vdW-DF3-opt2 gives AgI$_2$Br$_2$ [R$\bar{3}$m] a formation energy of -0.13 eV per atom.

As measured, MoS2 (2H, P63/mmc) has a static permittivity of 15.4 (in the basal plane, infrared reflectivity). HSE06+D3 gives 3R-moly disulfide a static dielectric constant of 12.2.

r2SCAN, of the electrons alone, at long wavelengths gives Ca$_3$In$_2$N$_4$ [Pnnm] an index of refraction (n) of 2.582 and a birefringence of 0.030.

PBE gives antifluorite Be2B [Fm-3m] a calculated bandgap of 0.00 eV.

r2SCAN gives copper antimony diselenide [F$\bar{4}$3m] a ρ$_{calc}$ of 5.81 g/cc, an energy relative to competing phases of 149 meV atom⁻¹ and a cohesive energy of 2.98 eV per atom.

r2SCAN gives CaTiGeO$_5$ [Cc] a formation energy of -2.86 eV per atom.

r2SCAN+rVV10 predicts that In$_{13}$N$_3$ [P3m1] has an ω$_p$ (maximum over directions) of 6.80 eV and a difference between the maximum and minimum plasma frequencies of 4.92 eV.

r2SCAN+rVV10 predicts that CsRbCd$_2$F$_6$ [P4/mmm] has a static dielectric constant of 9.3.

r2SCAN predicts that Mg$_2$WRe$_2$O$_{12}$ [P2$_1$/c] has a high-frequency dielectric constant ε$_∞$ of 2.61, a minimum optical phonon frequency at q = 0 of 35 cm^-1 and a highest zone-centre phonon wavenumber with the longitudinal-optical (LO) correction of 1043 cm^-1.

r2SCAN+rVV10 predicts that ThCr2Si2-type BaPd$_2$As$_2$ [I4/mmm] has a formation energy of -0.84 eV per atom.

r2SCAN predicts that PtAuSn$_2$ [P$\bar{3}$m1] has an intrinsic resistivity at 300 K of 19.7 μΩ cm.

r2SCAN+rVV10 predicts that TlCuI$_2$ [I4/mcm] (remark: without LO-TO splitting) has a maximum zone-center phonon frequency (no LO-TO splitting) of 161 cm^-1.

r2SCAN+rVV10 gives AgHg$_2$InTe$_4$ [I$\bar{4}$2m] a formation energy of -0.24 eV per atom.

HSE06 predicts that Rb$_2$(CO$_2$)$_2$(C$_2$O$_4$) [C2/m] has a calculated bandgap of 4.73 eV.

As measured, NbSe2 (P63/mmc) has a density of 6.28 g/cm³. r2SCAN gives 2H-niobium(IV) selenide a ρ$_{calc}$ of 5.91 g/cc, an energy relative to competing phases of -57 meV atom⁻¹, a cohesive energy of 4.84 eV per atom and a DOS at E$_F$ of 0.29 per eV per atom.

r2SCAN gives post-perovskite NaOsO$_3$ a ρ$_{calc}$ of 7.83 g/cc, an energy relative to competing phases of 48 meV atom⁻¹ and a cohesive energy of 4.93 eV per atom.